{"compound": "dissociation of adsorbed H2O2 into 2 adsorbed OH on Rh(111) at a Cp precoverage of 1.9 nm⁻²", "system": "surface cell area 1.57 nm²", "method": "harmonic transition-state theory on RPBE//rev-vdW-DF2", "log10 k_fwd (s⁻¹) at 200 °C": 12.7, "log10 k_fwd (s⁻¹) at 300 °C": 12.7, "log10 k_fwd (s⁻¹) at 400 °C": 12.8, "log10 of the reverse rate constant in s⁻¹ at 300 °C, per site at unit coverages": -7.8}
{"compound": "the reaction Ir(C2H4)2(Cp)* + O* → Ir(cyclo[CCHCHCHCH])(C2H4)2* + OH* on Ir(100)", "method": "harmonic transition-state theory on r²SCAN+rVV10//rev-vdW-DF2", "remark": "the same calculation in rev-vdW-DF2 missed its lab check on barriers; a lower minimum lies just before the saddle; DFT didn't follow the whole path", "log10(k_f/s⁻¹) at 200 °C, per site at unit coverages": 11.6, "log10(k_f/s⁻¹) at 300 °C, per site at unit coverages": 11.7, "log10(k_f/s⁻¹) at 400 °C, per site at unit coverages": 11.8}